DFT-HSE06 predicts that iron on the antimony site (Fe_Sb) in tetradymite-type Sb2SeTe2 (1-in-14 replacement) has a total magnetization of the cell of 5 μ_B and a largest single-site spin moment (m_max) of 3.567 μ_B. optB88-vdW predicts that a neutral vacant magnesium site (Va_Mg) (site 1 of 3) in Cd3Mg3S4Te2 (Pm) (24-atom supercell) (remark: doubtful: the moment doesn't fit the electron count, so bands are partly filled on this k-mesh) has a total magnetization of the cell of 1.109 μ_B and a largest single-site spin moment (m_max) of 0.286 μ_B.